DFT results

According to DFT-PBE, ordered Cd0.75Zn0.25Se0.5Te0.5 (space group #8) (-1% [001] uniaxial strain) has a direction-averaged hole mass mh (harmonic mean) of 0.137 mₑ, a total energy per atom referenced to zero strain of 0.482 meV atom⁻¹ and an axial stress under uniaxial loading (tensile positive) of -0.426 GPa.
According to DFT-PBEsol, FeTiLa2O6 (space group #123) (at 5 gigapascals) (remark: doubtful) has a maximum site-projected spin moment of 1.332 μ_B.
At the DFT-PBEsol level, cubic perovskite AlLaO3 (-4.5% [111] uniaxial strain, lateral dimensions fixed) shows a min. optical phonon freq. at Γ (imag. as negative) of 161.8 cm⁻¹.
At the DFT-PBEsol level, Pt3TiSi4 (space group #6) ((001) plane strained biaxially by -1.5%) shows an average volume per atom of 14.8 Å3/atom.